Computed values

| Formula | Symmetry | Functional | Result |
|---|---|---|---|
| Pb5Se4Te | R-3m | PET-MAD-S 1.6 (machine-learned potential) | elastic constant C44 36.17 GPa; Poisson's ratio (Hill average) 0.292; longitudinal speed of sound in a polycrystal 3.049 km/s; transverse speed of sound in a polycrystal 1.653 km/s; elastic Debye temperature 175.4 K |
| Co2CdP2 | I4/mmm | SevenNet-l3i5 (machine-learned potential) | elastic constant C44 21.99 GPa; Poisson's ratio (Hill average) 0.392; longitudinal speed of sound in a polycrystal 5.161 km/s; transverse speed of sound in a polycrystal 2.177 km/s; elastic Debye temperature 308.8 K |
| In2CsClBr2 | I4/mmm | HSE06 | elastic constant C44 -1.23 GPa |
| Al5CoY | P4/mmm | MACE-MPA-0 (machine-learned potential) | elastic constant C44 82.82 GPa; Poisson's ratio (Hill average) 0.203; longitudinal speed of sound in a polycrystal 7.330 km/s; transverse speed of sound in a polycrystal 4.474 km/s; elastic Debye temperature 569.6 K |
| Ca2OS | R-3m | PET-OMat-S (machine-learned potential) | elastic constant C44 52.20 GPa; Poisson's ratio (Hill average) 0.254; longitudinal speed of sound in a polycrystal 6.672 km/s; transverse speed of sound in a polycrystal 3.833 km/s; elastic Debye temperature 480.0 K |
| Mo6BGe2 | P-31m | PET-MAD-S 1.6 (machine-learned potential) | elastic constant C44 69.25 GPa; highest zone-centre vibration of the computed cell 682.3 cm⁻¹; Poisson's ratio (Hill average) 0.326; longitudinal speed of sound in a polycrystal 5.156 km/s; transverse speed of sound in a polycrystal 2.622 km/s; elastic Debye temperature 344.4 K |
| In2Ga2SbAs3 | P3m1 | PET-OMat-S (machine-learned potential) | elastic constant C44 21.94 GPa; Poisson's ratio (Hill average) 0.271; Vickers hardness (empirical estimate) 3.981 GPa; longitudinal speed of sound in a polycrystal 4.002 km/s; transverse speed of sound in a polycrystal 2.242 km/s; elastic Debye temperature 243.8 K |
| ZnNiBaCl6 | P312 | PBEsol | elastic constant C44 17.92 GPa; largest spin moment on one atom 1.457 μB; Poisson's ratio (Hill average) 0.340; longitudinal speed of sound in a polycrystal 4.059 km/s; transverse speed of sound in a polycrystal 1.997 km/s; elastic Debye temperature 228.2 K |